Crystal, Symmetry, System, Functional, Remark, Result
adlayer of SiCl on the Si-terminated (011) surface of MnP-type RhSi (lattice parameters b < a < c), -, slab cell with a surface area of 1.58 nm², rev-vdW-DF2, at best metastable in rev-vdW-DF2, work function (11.4 per nm²) 5.72 eV; mean Bader charge per adsorbate (11.4 per nm²) 0.17 e
RuAl (ruthenium aluminide), Pm-3m, "freestanding 1.05 nm (110) film, 5-layer slab", r2SCAN, "this method missed its lab check on elements' work functions; magnetic here, unlike the bulk, perhaps spuriously", work function 4.79 eV
CH3O/Mo(321), -, slab cell with a surface area of 1.11 nm², rev-vdW-DF2, "the surface itself rearranges; at best metastable in rev-vdW-DF2; a forced packing, past saturation", work function (14.4 per nm²) 2.88 eV; mean Bader charge per adsorbate (14.4 per nm²) -0.61 e
Al (aluminum), Fm-3m, "unsupported Ø 1.27 nm nanowire with [100] axial orientation, made, 32-atom repeat unit", r2SCAN, this method missed its lab check on elements' work functions, work function 4.29 eV
N-terminated ε-TaN(10-11) with an adsorbed layer of CO, -, slab cell with a surface area of 1.12 nm², rev-vdW-DF2, -, work function (14.3 per nm²) 6.38 eV; mean Bader charge per adsorbate (14.3 per nm²) -0.17 e
clean Ni(110) surface after uptake of 11.8 H atoms/nm², -, 0.68 nm² slab cell, rev-vdW-DF2//r²SCAN+rVV10, its electronic state is in doubt; r2SCAN+rVV10 missed its lab check on level shifts, work function 4.93 eV; change in work function from the unmodified surface 0.15 eV
"atomic Si overlayer on NbSi2(10-12), Si-terminated surface", -, slab cell with a surface area of 1.53 nm², rev-vdW-DF2, -, work function (11.7 per nm²) 4.70 eV; mean Bader charge per adsorbate (11.7 per nm²) -0.05 e; work function (13.7 per nm²) 4.68 eV; mean Bader charge per adsorbate (13.7 per nm²) -0.04 e
atomic I adlayer on Si/Ti-terminated Ti5Si3(0001), -, slab cell with a surface area of 1.44 nm², rev-vdW-DF2, the program warned about an electronic state, work function (0.7 per nm²) 4.49 eV; mean Bader charge per adsorbate (0.7 per nm²) -0.59 e; work function (1.4 per nm²) 4.46 eV; mean Bader charge per adsorbate (1.4 per nm²) -0.59 e; work function (3.5 per nm²) 4.93 eV; mean Bader charge per adsorbate (3.5 per nm²) -0.50 e
TiSi2 (titanium disilicide), Fddd, "freestanding 0.21 nm (001) film, 1 layer of atoms, axes a, b, c in order of increasing length", r2SCAN, "this method missed its lab check on elements' work functions; magnetic here, unlike the bulk, perhaps spuriously", work function 4.08 eV
an adlayer of SiH3 on Si-terminated Mo5Si3(110), -, 1.01 nm² cell, rev-vdW-DF2, "at best metastable in rev-vdW-DF2; a forced packing, past saturation", work function (9.9 per nm²) 4.45 eV; mean Bader charge per adsorbate (9.9 per nm²) -0.09 e
ZrN (zirconium nitride), Fm-3m, "freestanding 0.46 nm (100) film, 2-layer slab", r2SCAN, this method missed its lab check on elements' work functions, work function 2.54 eV
TiSi (titanium monosilicide), Pnma, "freestanding 1.25 nm (001) film, thickness 20 atomic layers, two mixed Si/Ti surfaces, each cut 1.13 Å above the underlying Si/Ti layer", PBEsol on rescaled r²SCAN geometries, this method missed its lab check on elements' work functions, work function 3.97 eV
an adlayer of atomic F on Pt(111), -, 1.29 nm² cell, rev-vdW-DF2, -, work function (7.0 per nm²) 7.89 eV; mean Bader charge per adsorbate (7.0 per nm²) -0.51 e; work function (9.3 per nm²) 8.41 eV; mean Bader charge per adsorbate (9.3 per nm²) -0.47 e; work function (11.7 per nm²) 8.85 eV; mean Bader charge per adsorbate (11.7 per nm²) -0.44 e
"pseudomorphic Nb/ML-MoS2, where ML denotes a single layer of MoS2", -, 3 atomic layers, r²SCAN+rVV10, -, work function 4.34 eV; shortest distance from the first layer to substrate S 2.46 Å; Bader charge per atom of the first layer 0.61 e; magnitude of the top layer's Hirshfeld spin moment per atom 0.32 μB; top layer's d-band centre relative to the Fermi level 0.96 eV
pseudomorphic Fe on Ir(111), -, 2 monolayers, r²SCAN+rVV10, -, work function 4.57 eV; shortest distance from the first layer to substrate Ir 2.60 Å; Bader charge per atom of the first layer 0.34 e; magnitude of the top layer's Hirshfeld spin moment per atom 3.06 μB; top layer's d-band centre relative to the Fermi level -1.42 eV
adsorbate layer of CH3O on CoSi2(111) with Si termination, -, slab cell with a surface area of 1.12 nm², rev-vdW-DF2, -, work function (0.9 per nm²) 4.94 eV; mean Bader charge per adsorbate (0.9 per nm²) -0.80 e
Au (gold), Fm-3m, "freestanding 0.41 nm (100) film, 2-layer slab", r2SCAN, this method missed its lab check on elements' work functions, work function 5.34 eV
IrAl, Pm-3m, "free-standing 1.12 nm thick (111) film, 13 atomic layers, both faces Al-terminated", PBEsol on rescaled r²SCAN geometries, this method missed its lab check on elements' work functions, work function 4.73 eV
C2H5 on RhAl(110) with mixed Al/Rh termination, -, slab cell with a surface area of 1.01 nm², rev-vdW-DF2, -, work function (7.9 per nm²) 4.04 eV; mean Bader charge per adsorbate (7.9 per nm²) -0.29 e; work function (8.9 per nm²) 4.23 eV; mean Bader charge per adsorbate (8.9 per nm²) -0.48 e
NO-covered Sc/Si-terminated ScSi(010) (c < a < b setting), -, slab cell with a surface area of 1.16 nm², rev-vdW-DF2, "the surface itself rearranges; at best metastable in rev-vdW-DF2; the program warned about an electronic state; may be far too high, as forms that rebuild the surface were set aside", work function (8.6 per nm²) 4.18 eV; mean Bader charge per adsorbate (8.6 per nm²) -2.03 e
pseudomorphic Mg overlayer on clean TiN(100), -, 3 atomic layers, r²SCAN+rVV10, -, work function 3.69 eV; shortest distance from the first layer to substrate N 2.17 Å; magnitude of the top layer's Hirshfeld spin moment per atom 0.00 μB
W (tungsten), Im-3m, "freestanding 0.45 nm (110) film, 2-layer slab", r2SCAN, this method missed its lab check on elements' work functions, work function 4.61 eV
WSi2 (tungsten disilicide), I4/mmm, "freestanding 2.27 nm (110) film, 10-layer slab", RPBE on rescaled r²SCAN geometries, this method missed its lab check on elements' work functions, work function 4.14 eV
pseudomorphically strained Ni thin film on an adsorbate-free cubic TaN(100) substrate, -, 2 atomic layers, r²SCAN+rVV10, "includes a change of the substrate itself; a soft, vacancy-free slab, unlike the real crystal; the slab's layers can slide, which moves energies by 0.2 eV", work function 4.42 eV; shortest distance from the first layer to substrate N 1.99 Å; Bader charge per atom of the first layer -0.19 e; magnitude of the top layer's Hirshfeld spin moment per atom 0.97 μB; top layer's d-band centre relative to the Fermi level -1.68 eV
SiH3/Ru(10-15), -, slab cell with a surface area of 1.35 nm², rev-vdW-DF2, at best metastable in rev-vdW-DF2, work function (0.7 per nm²) 4.86 eV; mean Bader charge per adsorbate (0.7 per nm²) 0.13 e; work function (5.2 per nm²) 4.81 eV; mean Bader charge per adsorbate (5.2 per nm²) 0.12 e; work function (5.9 per nm²) 4.78 eV; mean Bader charge per adsorbate (5.9 per nm²) 0.15 e
I adlayer on the Rh(111) surface, -, slab cell with a surface area of 1.01 nm², rev-vdW-DF2, -, work function (7.0 per nm²) 4.82 eV; mean Bader charge per adsorbate (7.0 per nm²) -0.08 e; work function (7.9 per nm²) 4.99 eV; mean Bader charge per adsorbate (7.9 per nm²) -0.05 e; work function (8.9 per nm²) 4.61 eV; mean Bader charge per adsorbate (8.9 per nm²) -0.06 e
an adlayer of MeCp on Hf/N-terminated HfN(100), -, 1.54 nm² cell, rev-vdW-DF2, -, work function (0.6 per nm²) 2.93 eV; mean Bader charge per adsorbate (0.6 per nm²) -0.69 e; work function (1.3 per nm²) 2.87 eV; mean Bader charge per adsorbate (1.3 per nm²) -0.70 e; work function (1.9 per nm²) 2.99 eV; mean Bader charge per adsorbate (1.9 per nm²) -0.68 e
single Cr adatom on freestanding graphene with a trivacancy (V3), -, "as-landed position, N_sheet = 69 with PBC", r²SCAN+rVV10, -, work function (on the atom's side) 4.45 eV
CN on NiAl(110) with mixed Al/Ni termination, -, slab cell with a surface area of 0.94 nm², rev-vdW-DF2, -, work function (6.4 per nm²) 5.68 eV; mean Bader charge per adsorbate (6.4 per nm²) -1.07 e; work function (8.5 per nm²) 7.04 eV; mean Bader charge per adsorbate (8.5 per nm²) -0.98 e; work function (9.6 per nm²) 7.72 eV; mean Bader charge per adsorbate (9.6 per nm²) -0.92 e
atomic N adlayer on Al-terminated θ-CuAl2(001), -, slab cell with a surface area of 1.46 nm², rev-vdW-DF2, -, work function (0.7 per nm²) 4.17 eV; mean Bader charge per adsorbate (0.7 per nm²) -2.30 e
fully strained (unrelaxed in-plane) epitaxial Rh layer on Nb(100), -, 3 atomic layers, r²SCAN+rVV10, -, work function 4.20 eV; shortest distance from the first layer to substrate Nb 2.67 Å; Bader charge per atom of the first layer -0.71 e; magnitude of the top layer's Hirshfeld spin moment per atom 0.00 μB; top layer's d-band centre relative to the Fermi level -1.60 eV
pseudomorphic Zn on Zr(0001), -, 2 monolayers, r²SCAN+rVV10, the slab's magnetism may be an artefact, work function 3.66 eV; shortest distance from the first layer to substrate Zr 2.91 Å; magnitude of the top layer's Hirshfeld spin moment per atom 0.00 μB